{"formula": "Mg2Rh3Ga", "sg": "P-3m1, no. 164", "xc": "r2SCAN", "interband ε2 (0.5 eV)": 34, "interband ε2 (0.75 eV)": 22, "interband ε2 (1 eV)": 15, "interband ε2 (1.25 eV)": 13, "interband ε2 (1.5 eV)": 12, "interband ε2 (2 eV)": 14}
{"formula": "YSc2Cu2Ga2", "sg": "R-3m, no. 166", "xc": "r2SCAN", "interband ε2 (0.5 eV)": 13, "interband ε2 (0.75 eV)": 26, "interband ε2 (1 eV)": 44, "interband ε2 (1.25 eV)": 35, "interband ε2 (1.5 eV)": 29, "interband ε2 (2 eV)": 17}
{"formula": "Y2IrAg", "sg": "P4/mmm, no. 123", "xc": "r2SCAN", "interband ε2 (3 eV)": 8.2, "interband ε2 (5 eV)": 11}
{"formula": "Ti2TaW2Mo4", "sg": "C2/m, no. 12", "xc": "r2SCAN", "interband ε2 (0.5 eV)": 76, "interband ε2 (0.75 eV)": 49, "interband ε2 (1 eV)": 40, "interband ε2 (1.25 eV)": 36, "interband ε2 (1.5 eV)": 31, "interband ε2 (2 eV)": 26}
{"formula": "Zr7N8", "sg": "P-1, no. 2", "xc": "r2SCAN", "interband ε2 (3 eV)": 2.8, "interband ε2 (5 eV)": 5.4}
{"formula": "Y5CuAl4", "sg": "P4/mmm, no. 123", "xc": "r2SCAN", "interband ε2 (3 eV)": 15, "interband ε2 (5 eV)": 5.1}
{"formula": "Ta6S", "sg": "P-1, no. 2", "xc": "r2SCAN", "interband ε2 (0.5 eV)": 79, "interband ε2 (0.75 eV)": 48, "interband ε2 (1 eV)": 38, "interband ε2 (1.25 eV)": 36, "interband ε2 (1.5 eV)": 33, "interband ε2 (2 eV)": 28}
{"formula": "Ta2W2Ru", "sg": "I4/mmm, no. 139", "xc": "r2SCAN", "interband ε2 (0.5 eV)": 77, "interband ε2 (0.75 eV)": 46, "interband ε2 (1 eV)": 28, "interband ε2 (1.25 eV)": 34, "interband ε2 (1.5 eV)": 34, "interband ε2 (2 eV)": 30}
{"formula": "Mg2Zn4Ga3", "sg": "P-1, no. 2", "xc": "r2SCAN", "interband ε2 (0.5 eV)": 79, "interband ε2 (0.75 eV)": 57, "interband ε2 (1 eV)": 45, "interband ε2 (1.25 eV)": 64, "interband ε2 (1.5 eV)": 60, "interband ε2 (2 eV)": 35}
{"formula": "HfZrCoNi", "sg": "F-43m, no. 216", "xc": "r2SCAN", "interband ε2 (0.5 eV)": 58, "interband ε2 (0.75 eV)": 48, "interband ε2 (1 eV)": 26, "interband ε2 (1.25 eV)": 20, "interband ε2 (1.5 eV)": 18, "interband ε2 (2 eV)": 17}
{"formula": "L10 NiPt", "sg": "P4/mmm, no. 123", "xc": "r2SCAN", "interband ε2 (0.5 eV)": 61, "interband ε2 (0.75 eV)": 51, "interband ε2 (1 eV)": 40, "interband ε2 (1.25 eV)": 32, "interband ε2 (1.5 eV)": 33, "interband ε2 (2 eV)": 21}
{"formula": "ordered SrIr2Sn1.5Ge0.5", "sg": "P-4m2, no. 115", "xc": "r2SCAN", "interband ε2 (3 eV)": 8.3, "interband ε2 (5 eV)": 5.8}
{"formula": "PtInTe4", "sg": "C2/m, no. 12", "xc": "r²SCAN+rVV10", "interband ε2 (0.5 eV)": 26, "interband ε2 (0.75 eV)": 29, "interband ε2 (1 eV)": 28, "interband ε2 (1.25 eV)": 32, "interband ε2 (1.5 eV)": 30, "interband ε2 (2 eV)": 25}
{"formula": "VPd2Au2", "sg": "I4/mmm, no. 139", "xc": "r2SCAN", "interband ε2 (3 eV)": 14, "interband ε2 (5 eV)": 5.6}
{"formula": "PdIn2Ga3", "sg": "P63/mmc", "xc": "r2SCAN", "interband ε2 (3 eV)": 9.5, "interband ε2 (5 eV)": 4.1}
{"formula": "RhPdGe2", "sg": "P21/m", "xc": "r2SCAN", "interband ε2 (0.5 eV)": 29, "interband ε2 (0.75 eV)": 18, "interband ε2 (1 eV)": 21, "interband ε2 (1.25 eV)": 24, "interband ε2 (1.5 eV)": 24, "interband ε2 (2 eV)": 20}